First-principles data

formula  space group  system  theory  result
Sc2Pd4ZnIn  R-3m  -  r2SCAN+rVV10  density of states N(E) averaged over approximately E$_{F}$ ± 0.2 eV 0.506 states/eV per atom
monoclinic Hf$_{2}$TiC$_{2}$  C2/m, #12  (100)-oriented surface, film thickness 9.5 Å  DFT (LDA)  density of states N(E) averaged over approximately E$_{F}$ ± 0.2 eV 0.648 states/eV per atom
CrPt5  P4/mmm  (110) surface, 7.7 Å film  DFT-HSE06  density of states N(E) averaged over approximately E$_{F}$ ± 0.2 eV 0.534 states/eV per atom; spin polarisation of the electronic states near the Fermi level 20.64 %; largest single-site spin moment (m$_{max}$) 3.891 μ_B
Y2PtAl  P4/mmm  (110) surface, 10.0 Å film  r2SCAN+D3(BJ)+SOC  density of states N(E) averaged over approximately E$_{F}$ ± 0.2 eV 0.593 states/eV per atom
HfTaS2Se2  Cm  -  OFR2  density of states N(E) averaged over approximately E$_{F}$ ± 0.2 eV 0.364 states/eV per atom
tetragonal LuFeNO  P4/mmm, #123  -  vdW-DF  density of states N(E) averaged over approximately E$_{F}$ ± 0.2 eV 0.698 states/eV per atom; mean magnitude of the group velocity on the Fermi surface 2.361 10⁵ m/s; spin polarisation of the electronic states near the Fermi level -73.17 %; largest single-site spin moment (m$_{max}$) 3.356 μ_B
tetragonal Hf$_{2}$CrRh  P4/mmm, #123  (110)-oriented surface, film thickness 4.5 Å  DFT-PBEsol  density of states N(E) averaged over approximately E$_{F}$ ± 0.2 eV 1.013 states/eV per atom; spin polarisation of the electronic states near the Fermi level -21.72 %; largest single-site spin moment (m$_{max}$) 2.051 μ_B
SrAg3Ga  I4mm  -  HISS  density of states N(E) averaged over approximately E$_{F}$ ± 0.2 eV 0.383 states/eV per atom